Calculations on ZnPb2Sn3Te5Se (Cm) with r²SCAN (remark: doubtful) yield a hole conductivity effective mass (directional harmonic mean) of 0.266 m_0.

Calculations on LaY2B6 (R-3m) (+3% biaxial strain in the (0001) plane) with WC yield an average DOS within approximately ±0.2 eV of the Fermi level of 0.405 states/eV per atom.

Calculations on Zr4CrN5 (R-3m) (+3.6% uniaxial strain along [0001], other dimensions held) with TASK yield a magnetic moment per atom of 0.2 μB per atom.

With TPSS, we obtain for RhPt3Pd2 (P4/mmm) an average DOS within approximately ±0.2 eV of the Fermi level of 1.871 states/eV per atom.

With GGA-PBEsol, we obtain for Zr2NbFe2 (Immm) a heat of formation of -0.2 eV per atom.

With SevenNet-l3i5 (machine-learned potential), we obtain for Mg2Cd3AgCu2 (C222) a volume per atom of 18 Å^3/atom.

With HSE, we obtain for LiNa2VSe4 (I-42m) a heat of formation of -1.0 eV per atom.

With optB88-vdW, we obtain for CO2 (carbon dioxide) (Pbcn) an energy relative to the Cmce phase of 5.70 meV per atom.

With PBEsol+DMFT, we obtain for WCo5 (Cmmm) (+2.4% biaxial strain in the (001) plane, other dimensions held) a maximum long-time d-shell magnetic moment in the paramagnetic phase of 0.487 Bohr magnetons, a max. d-shell μ_inst of 1.536 Bohr magnetons and an effective mass enhancement of 1.748.

With PET-OMAD-S (machine-learned potential), we obtain for LuPd4 (I4/m) an elastic stiffness c44 of 70.18 GPa, a ν_H of 0.345, a speed of sound (longitudinal, polycrystalline) of 4.176 km s⁻¹, a transverse wave speed c_T in a polycrystalline solid of 2.032 km s⁻¹ and a θ_D from the mean sound velocity of 268.7 K.

With PET-OMat-S (machine-learned potential), we obtain for Cs2MnF6 (caesium hexafluoromanganate(IV)) (P-3m1) (-2% biaxial strain in the (0001) plane) a strain-induced change in total energy of 2.408 meV per atom and a mean in-plane stress (negative in compression) of -1.024 GPa.

With TASK, we obtain for Cs6BiSbSe6 (R3m) an average electron effective mass of 0.82 m_0.

Calculations on Li3Sn (Fm-3m) with TM yield a heat of formation of -0.4 eV per atom.

Calculations on W3S2 (I4/mmm) with vdW-DF2 yield a heat of formation of 0.0 eV per atom.

Calculations on Rb2TeO2F4 (I4/m) (-2.25% uniaxial strain along [100]) with DD-r2SCANH yield an onset energy of strong light absorption (abs. coeff. 10/μm) of 9.606 eV, a reflectance at 589 nm of 2.854 %, a refractive index n (λ = 589 nm) of 1.407, a k at 589 nm of 0.000, a refractive index n (λ = 193 nm) of 1.463 and a k at 193 nm of 0.000.

Calculations on Mg4Au3Sb (I4/mmm) with GGA-PBEsol yield an average DOS within approximately ±0.2 eV of the Fermi level of 0.252 states/eV per atom, a polycrystalline shear modulus in the Voigt-Reuss-Hill approximation of 26.33 GPa, a Hill-averaged Young's modulus of 70.90 GPa, an elastic stiffness c11 of 119.3 GPa, an elastic stiffness c12 of 48.07 GPa and an elastic stiffness c13 of 62.26 GPa.

Calculations on MnPdP (P-62m) (spins up-up-down) with HSE12s yield a calculated bandgap energy of 0.0 eV.

With GGA-PBEsol, we obtain for Sc2GeTe4 (I-4m2) a heat of formation of -0.8 eV per atom.

Calculations on Sc8AsP3S4 (R-3m) with HSE yield a volume per atom of 18 Å^3/atom.

With WC, we obtain for InGaB2As4 (P1) (+1.5% biaxial strain in the (001) plane) a calculated bandgap energy of 0.2 eV.

Calculations on CrCu5 (P4/mmm) with r²SCAN (remark: not the ground state; doubtful) yield an average DOS within approximately ±0.2 eV of the Fermi level of 0.530 states/eV per atom.

With r²SCAN, we obtain for LiNbIrAl (P-42m) a volume per atom of 15 Å^3/atom.

With MACE-MPA-0 (machine-learned potential), we obtain for YInOSe2 (P4/nmm) (remark: without LO-TO splitting) a highest optical phonon frequency at Γ of 452 1/cm.

Calculations on CsBrF6 (R-3m) with GLLB-SC (remark: doubtful) yield an average electron effective mass of 3.74 m_0.

Calculations on K2CaPbI6 (Fm-3m) with GGA-PBEsol (remark: without LO-TO splitting) yield a highest optical phonon frequency at Γ of 181 1/cm.

With PET-OMat-S (machine-learned potential), we obtain for Mg4Pt2PdIn (R-3m) a bulk modulus B of 89 GPa.

With PET-OMat-S (machine-learned potential), we obtain for Hg2SnSiAs4 (I-42m) (remark: without LO-TO splitting) a highest optical phonon frequency at Γ of 349 1/cm.

Calculations on FePt6Cu (I4/mmm) with MACE-MPA-0 (machine-learned potential) yield a bulk modulus B of 233 GPa.

Calculations on ZrAuGa (P63/mmc) with revTPSS yield a calculated bandgap energy of 0.0 eV.

With MACE-MPA-0 (machine-learned potential), we obtain for WMoO6 (Cmmm) a polycrystalline shear modulus in the Voigt-Reuss-Hill approximation of 91.60 GPa, a Hill-averaged Young's modulus of 229.6 GPa, a ν_H of 0.253, a speed of sound (longitudinal, polycrystalline) of 7.450 km s⁻¹, a transverse wave speed c_T in a polycrystalline solid of 4.282 km s⁻¹ and a θ_D from the mean sound velocity of 566.5 K.

With GGA-PBEsol, we obtain for MnPtSi2 (P21) (no spin) an average DOS within approximately ±0.2 eV of the Fermi level of 0.860 states/eV per atom and an E − E_FM (FM-initialized reference) of 73.85 meV per Mn atom.

Calculations on TaRh2Al5 (I4/mmm) with HSE yield a volume per atom of 15 Å^3/atom.